r²SCAN run on Ba3Mg8Ag3 (space group Immm, #71) finished: minimum magnesium–silver bond distance d_min = 2.82 angstrom, minimum barium–silver bond distance d_min = 3.50 angstrom, minimum barium–magnesium bond distance d_min = 3.53 angstrom
r²SCAN run on Zr4ZnGeC2 (space group P-6m2, #187) finished: minimum zirconium–carbon bond distance d_min = 2.30 angstrom, minimum zirconium–germanium bond distance d_min = 2.90 angstrom, minimum zirconium–zinc bond distance d_min = 2.99 angstrom
r²SCAN run on SrGaSn3 (space group C2/m, #12) finished: nearest-neighbour spacing d(Ga–Ga) = 2.57 angstrom, minimum gallium–tin bond distance d_min = 2.88 angstrom, nearest-neighbour spacing d(Sn–Sn) = 2.93 angstrom, minimum strontium–tin bond distance d_min = 3.37 angstrom
r²SCAN run on YSeF (space group P63/mmc) finished: minimum yttrium–fluorine bond distance d_min = 2.36 angstrom, minimum yttrium–selenium bond distance d_min = 2.84 angstrom
r²SCAN run on Sc4Ru5In (space group P4/mmm, #123) finished: minimum scandium–ruthenium bond distance d_min = 2.75 angstrom, minimum ruthenium–indium bond distance d_min = 2.77 angstrom
r²SCAN run on SrScCu2 (space group P4/mmm, #123) finished: nearest-neighbour spacing d(Cu–Cu) = 2.59 angstrom, minimum scandium–copper bond distance d_min = 2.77 angstrom, minimum strontium–copper bond distance d_min = 3.32 angstrom
r²SCAN+rVV10 run on Li2TeCl6 (space group P-31m, #162) finished: minimum lithium–chlorine bond distance d_min = 2.56 angstrom, minimum tellurium–chlorine bond distance d_min = 2.56 angstrom
r²SCAN run on Y6Mg23 (space group Fm-3m, #225) finished: nearest-neighbour spacing d(Mg–Mg) = 2.90 angstrom, minimum yttrium–magnesium bond distance d_min = 3.42 angstrom